Calculated properties

P42/nmc tetragonal ZrO2, Ba on 6.25% of cation sites, compensating O vacancies on 3.12% of O sites, cell and ions relaxed to zero stress, single Zr30Ba2O62 SQS cell
functional: DFT-PBEsol
remark: the same calculation in r2SCAN+rVV10 missed its lab check; the tetragonal cell is distorted, and is tetragonal only on average
mean strain-clamped static permittivity, electronic plus ionic: 41.5
smallest eigenvalue of the static ε_r tensor at zero strain change: 28.3
intermediate principal component of the static permittivity tensor (clamped): 45.8
highest principal static k value at fixed strain: 50.4

one Hf atom on free-standing pristine monolayer 1H-WSe2, where it lands, in a periodic sheet of 81 atoms
functional: r2SCAN+rVV10
HOMO energy referenced to vacuum at the atom-bearing face: -3.86 eV
lowest unoccupied molecular orbital (LUMO) energy with respect to the vacuum on the atom's side of the sheet: -3.55 eV